1. lone Sn adatom at a square-microfaceted A step on Zn(0001): transition-state theory on r2SCAN+rVV10 (remark: this method missed its lab check on barriers) hopping rate per path along the step edge, at its foot, at 25 °C 3.6e+07 s⁻¹, hopping rate per path along the step edge, at its foot, at 100 °C 3.2e+08 s⁻¹, hopping rate per path along the step edge, at its foot, at 250 °C 4e+09 s⁻¹, hopping rate per path along the step edge, at its foot, at 400 °C 1.6e+10 s⁻¹
2. a single Pd adatom at an A step (with a square microfacet) of Re(0001): transition-state theory on r2SCAN+rVV10 (remark: this method missed its lab check on barriers) hopping rate per path along the step edge, at its foot, at 25 °C 0.13 s⁻¹, hopping rate per path along the step edge, at its foot, at 100 °C 65 s⁻¹, hopping rate per path along the step edge, at its foot, at 250 °C 81000 s⁻¹, hopping rate per path along the step edge, at its foot, at 400 °C 4.2e+06 s⁻¹
3. single rhodium adatom at a close-packed step of Nb(110): transition-state theory on PBEsol (remark: the same calculation in r2SCAN+rVV10 missed its lab check on barriers) hopping rate per path along the step edge, at its foot, at 25 °C 15000 s⁻¹, hopping rate per path along the step edge, at its foot, at 100 °C 650000 s⁻¹, hopping rate per path along the step edge, at its foot, at 250 °C 4.8e+07 s⁻¹, hopping rate per path along the step edge, at its foot, at 400 °C 5.2e+08 s⁻¹
4. lone Sn adatom at a square-microfaceted A step on Rh(111): transition-state theory on PBEsol (remark: the same calculation in r2SCAN+rVV10 missed its lab check on barriers) hopping rate per path along the step edge, at its foot, at 25 °C 37000 s⁻¹, hopping rate per path along the step edge, at its foot, at 100 °C 1.4e+06 s⁻¹, hopping rate per path along the step edge, at its foot, at 250 °C 9.3e+07 s⁻¹, hopping rate per path along the step edge, at its foot, at 400 °C 9.4e+08 s⁻¹
5. a single Ru adatom at a B step (with a triangular microfacet) of Au(111): transition-state theory on PBEsol with r2SCAN+rVV10's prefactor (remark: the same calculation in r2SCAN+rVV10 missed its lab check on barriers; the adatom is metastable, as it's lower once it enters or rearranges the surface) hopping rate per path along the step edge, at its foot, at 25 °C 44 s⁻¹, hopping rate per path along the step edge, at its foot, at 100 °C 6500 s⁻¹, hopping rate per path along the step edge, at its foot, at 250 °C 1.9e+06 s⁻¹, hopping rate per path along the step edge, at its foot, at 400 °C 4.5e+07 s⁻¹
6. isolated Bi adatom at the B-type step (triangular microfacet) on Pd(111): transition-state theory on RPBE with PBEsol's prefactor (remark: the same calculation in r2SCAN+rVV10 missed its lab check on barriers; the slab's magnetism may be an artefact) hopping rate per path along the step edge, at its foot, at 25 °C 9100 s⁻¹, hopping rate per path along the step edge, at its foot, at 100 °C 400000 s⁻¹, hopping rate per path along the step edge, at its foot, at 250 °C 3e+07 s⁻¹, hopping rate per path along the step edge, at its foot, at 400 °C 3.3e+08 s⁻¹
7. single magnesium adatom at a close-packed step of Pt(100): transition-state theory on RPBE with r2SCAN+rVV10's prefactor (remark: the same calculation in r2SCAN+rVV10 missed its lab check on barriers) hopping rate per path along the step edge, at its foot, at 25 °C 310000 s⁻¹, hopping rate per path along the step edge, at its foot, at 100 °C 8.9e+06 s⁻¹, hopping rate per path along the step edge, at its foot, at 250 °C 4.2e+08 s⁻¹, hopping rate per path along the step edge, at its foot, at 400 °C 3.5e+09 s⁻¹
8. a single Sb adatom at a B step (with a triangular microfacet) of Ag(111): transition-state theory on r2SCAN+rVV10 (remark: this method missed its lab check on barriers) hopping rate per path along the step edge, at its foot, at 25 °C 130000 s⁻¹, hopping rate per path along the step edge, at its foot, at 100 °C 3.5e+06 s⁻¹, hopping rate per path along the step edge, at its foot, at 250 °C 1.5e+08 s⁻¹, hopping rate per path along the step edge, at its foot, at 400 °C 1.2e+09 s⁻¹
9. isolated Sn adatom at the B-type step (triangular microfacet) on Ti(0001): transition-state theory on RPBE with PBEsol's prefactor (remark: the same calculation in r2SCAN+rVV10 missed its lab check on barriers; the adatom is metastable, as it's lower once it enters or rearranges the surface; only a scale, as the barrier is under 3 kT) hopping rate per path along the step edge, at its foot, at 250 °C 1.5e+11 s⁻¹, hopping rate per path along the step edge, at its foot, at 400 °C 2.6e+11 s⁻¹
10. lone Ru adatom at an A step (square microfacet) of Ru(0001), with Mn at every third step-edge site: transition-state theory on PBEsol (remark: the same calculation in r2SCAN+rVV10 missed its lab check on barriers; the added element's arrangement is assumed) hopping rate per path along the step edge, at its foot, at 25 °C 6.5e-12 s⁻¹, hopping rate per path along the step edge, at its foot, at 100 °C 4.1e-07 s⁻¹, hopping rate per path along the step edge, at its foot, at 250 °C 0.12 s⁻¹, hopping rate per path along the step edge, at its foot, at 400 °C 130 s⁻¹
11. lone Sn adatom at a square-microfaceted A step on Os(0001): transition-state theory on r2SCAN+rVV10 (remark: this method missed its lab check on barriers) hopping rate per path along the step edge, at its foot, at 25 °C 75 s⁻¹, hopping rate per path along the step edge, at its foot, at 100 °C 10000 s⁻¹, hopping rate per path along the step edge, at its foot, at 250 °C 2.8e+06 s⁻¹, hopping rate per path along the step edge, at its foot, at 400 °C 6.2e+07 s⁻¹
12. single indium adatom at a close-packed step of Al(100): transition-state theory on PBEsol with r2SCAN+rVV10's prefactor (remark: the same calculation in r2SCAN+rVV10 missed its lab check on barriers; only a scale, as the barrier is under 3 kT) hopping rate per path along the step edge, at its foot, at 400 °C 1.4e+11 s⁻¹